Calculated properties

## orthorhombic BeMg2O3 (Imm2)
r²SCAN+D3(BJ)-ATM results
remark: without LO-TO splitting
highest zone-center phonon: 739 cm-1

## trigonal Cu3Ir4Ge2 (P-3m1), lattice parameters set to Cu3Co4Ge2 values
MACE-MPA-0 (machine-learned potential) results
remark: without LO-TO splitting
highest zone-center phonon: 306 cm-1

## orthorhombic InAl3PAs3 (Pmm2), uniaxial strain ∥ [010]: -3%
r²SCAN+D3(BJ)-ATM results
remark: without LO-TO splitting
highest zone-center phonon: 436 cm-1

## triclinic Tl2SeSO5 (P1)
HSE06 results
remark: without LO-TO splitting
highest zone-center phonon: 1124 cm-1